Simulation summary

Formula & Case & Method & Sc-O Wiberg bond order (bond to the leaving group) & Intrinsic atomic orbital charge on the central Sc [e] & Intrinsic atomic orbital charge on the leaving O [e] \\
\hline
the fourth transition state in the aqueous cleavage of the Sc-O bond of Sc(OH)F(H2O)-OSc(OH)2(H2O) (a cluster model of Sc2O3) by HF2⁻ & 3 further explicit waters, etchant at 1 mol/L, a path on which the metal first binds the new group; at this point: Sc-O breaks & ωB97M-V/SMD//B3LYP-D4 & 0.08 & 1.45 & -0.71 \\